First-principles data

Compound & Case & Functional & Remark & Result \\
\hline
amorphous WO$_3$ with 4.1 × 10¹⁴ OH/cm² (model of W native oxide) & pyridine adsorbed, 1.46 nm² supercell & transition-state theory on ωB97M-V//r2SCAN+rVV10 & not checked against measurements; one patch of a glass that a learned potential made & Arrhenius activation energy of molecular desorption (250 °C) 1.03 eV; log10 of the rate constant of molecular desorption in s⁻¹ (150 °C) 5.1; log10 of the rate constant of molecular desorption in s⁻¹ (250 °C) 7.4; log10 of the rate constant of molecular desorption in s⁻¹ (350 °C) 9.0; log10 of the rate constant of molecular desorption in s⁻¹ (450 °C) 10.1 \\
electron-impact cracking of SiH$_3$ gas to SiH$_2$⁺ + H + 2e⁻ & - & r2SCAN-D4//ωB97X-D3(BJ) & not checked against measurements & thermochemical threshold energy at 0 K 12.09 eV \\
alpha-quartz SiO$_2$ & complex formed by H at an interstitial site and a Hf atom occupying a Si lattice site, total spin moment of 0 μB in the +1 charge state and 1 μB in the 0 charge state & DD-r2SCAN & one charge is never the lowest (negative U); such values missed their lab check & relaxation energy (charge +1, from the geometry of charge 0) 1.89 eV; Huang Rhys factor (charge +1, from the geometry of charge 0) 67; effective phonon energy (charge +1, along the +1/0 configuration coordinate) 24 meV; relaxation energy (charge 0, from the geometry of charge +1) 1.69 eV; Huang Rhys factor (charge 0, from the geometry of charge +1) 56; effective phonon energy (charge 0, along the +1/0 configuration coordinate) 25 meV \\
bare NiAl(110) & surface Ni atom (bonded to 6 Al and 4 Ni, and to Si of the adsorbate; 0.1 Å below the adsorbate-free surface's top heavy atom) beside reacted SiMeCl3 (split into CH3Cl2Si (on Ni) and Cl (on Al and Ni)), coverage 1.08 per nm² & r2SCAN ΔSCF on r2SCAN+rVV10 geometries & its lab check passed, but had no case like this; other products may be lower & core-level Ni 2p3/2 binding energy (from the Fermi level, calibrated to one measured line) 853.55 eV; core-level Ni 2p3/2 binding-energy shift (relative to the substrate's own line) 0.68 eV; initial-state part of the Ni 2p3/2 shift (relative to the substrate's own line) 0.64 eV; final-state (screening) part of the Ni 2p3/2 shift (relative to the substrate's own line) 0.04 eV \\
tailed-C7 adsorbed on Ru(10-15) & tailed-C7: a ring of six bare carbon atoms with a seventh on it & rev-vdW-DF2 & - & net Bader charge on the adsorbate -1.88 e; work function change on adsorption (one adsorbate per 1.35 nm²) 0.28 eV; highest harmonic wavenumber of the adsorbate 1212 cm-1 \\
wurtzite CoO(0001) with 5.7 bridging OH per nm² (a model of cobalt's native oxide) versus amorphous SiO2 with 4.1 OH per nm² & initial uptake of tricarbonyl(trimethylenemethane)ruthenium after the inhibitor acetylacetone (enol) (100 Pa; a layer with a one-molecule gap in each cell wherever it stays), precursor pressure of 10 Pa & transition-state theory on optB88-vdW//r2SCAN+rVV10 (no better than guessing on published processes) & r2SCAN+rVV10 missed its lab check on sticking probabilities; first steps on ideal surfaces, not a film's selectivity; one patch of a glass that a learned potential made; the reference surface relaxed to a lower form; the slab has a lower form; this approach missed its lab check on selectivity; this method nearly closes the oxide's gap; uptake on oxidised Co may be too high & log10 of the uptake rate on oxidised Co over that on SiO2 (150 °C) -2.3 \\
fluorinated alpha-Al$_2$O$_3$(0001), 15.3 F/nm² & reaction Al(HCOO)2* + F* + HCOOH(g) → Al(HCOO)3* + HF(g) at a top Al atom (originally bonded to 3 O and 3 F), 1.37 nm² surface cell & rev-vdW-DF2//r2SCAN+rVV10 & not checked against measurements & reaction energy of the ligand's uptake 0.15 eV \\
hydroxylated monoclinic HfO2(-111), with 2.3 terminal OH and 2.3 bridging OH per nm² & C atom (bonded to 3 H and C) of intact adsorbed EtCOOH, coverage 0.76 per nm² & r2SCAN+rVV10 & at best metastable, as a reacted form is lower & bond length C-H 1.09 Å; bond length C-C 1.53 Å; height above the adsorbate-free surface's top heavy atom 2.2 Å \\
beta-Ga$_2$O$_3$ (010) (clean surface) & C atom (in C5HF6O2; bonded to 3 F and C; C-F 1.33 to 1.35 Å, C-C 1.56 Å) of reacted hexafluoroacetylacetone (enol) (split into C5HF6O2 (on Ga and O) and H (on O)), areal coverage of 0.73 per square nanometer & r2SCAN ΔSCF on r2SCAN+rVV10 geometries & not checked against measurements; the surface is metastable, as it has a lower form; other products may be lower & core-level C 1s binding-energy shift (relative to C bonded to 3 F and C in gaseous Hhfac, 1.32, 1.34, 1.35 and 1.54 Å from its heavy neighbours) -1.31 eV; initial-state part of the C 1s shift (relative to C bonded to 3 F and C in gaseous Hhfac, 1.32, 1.34, 1.35 and 1.54 Å from its heavy neighbours) -0.21 eV; final-state (screening) part of the C 1s shift (relative to C bonded to 3 F and C in gaseous Hhfac, 1.32, 1.34, 1.35 and 1.54 Å from its heavy neighbours) -1.10 eV \\
bare W(110) & Si atom (in C5H16NSi2; bonded to N and 2 C, and to 2 W of the surface) of reacted SiMe3(NHSiMe3) (split into C5H16NSi2 (on W) and CH3 (on W)), coverage 0.88 per nm² & r2SCAN ΔSCF on r2SCAN+rVV10 geometries & its lab check passed, but had no case like this; other products may be lower & core-level Si 2p3/2 binding energy (from the Fermi level, calibrated to one measured line) 100.26 eV \\
reaction Al(N(CH3)2)(CH3)* → Al(N(CH3)2)* + CH3* on Al-terminated γ-TiAl(110) & - & optB88-vdW//rev-vdW-DF2 & this method puts whole depositions too far uphill & reaction energy (each species adsorbed separately) 0.86 eV \\
clean Mo(110) & tricarbonyl(trimethylenemethane)ruthenium adsorbed on a full inhibitor layer of (dimethylamino)trimethylsilane (bound by SiMe3(NMe2) → SiC5H14N* + ½ H2; 2.0 per nm²), less one molecule per cell,, 1.54 nm² supercell & optB88-vdW//r2SCAN+rVV10 & not checked against measurements; the adsorbed molecule has taken so much charge that it has all but reacted & molecular adsorption energy (negative if bound) -4.88 eV \\